Computed values

- GdSnAl3 (space group I4mm): hybrid DFT (HSE06) cell volume per atom 22 Å^3/atom
- Pb2MgS3 (space group #164): PET-OMat-S (machine-learned potential) (remark: without LO-TO splitting) highest optical phonon frequency at Γ 262 cm⁻¹
- RuPt2Al4 (space group #166), ε_[0001] = +2%, uniaxial: HSE12s+SOC theoretical electronic band gap 0.0 eV
- BaTa2F6 (space group #162), using the BaV2F6 cell parameters: DFT (PBEsol) theoretical electronic band gap 0.0 eV
- CsKH2I4 (space group #97), at p = 2 GPa: MGGAC theoretical smallest valence-to-conduction band gap at the same k-point 4.521 eV
- ordered Ta0.5Nb0.5Te (space group #189): vdW-DF-cx average DOS within approximately ±0.4 eV of the Fermi level 0.717 states/eV per atom
- KIBr (space group C2/m): DFT (r2SCAN) highest Γ-point phonon frequency of the simulation cell 178.2 cm⁻¹
- Cs2PoBrCl5 (space group #107): DFT (PBEsol) ⟨ε∞⟩ 3.402, mean long-wavelength refractive index 1.845, birefringence Δn (ne − no) 0.041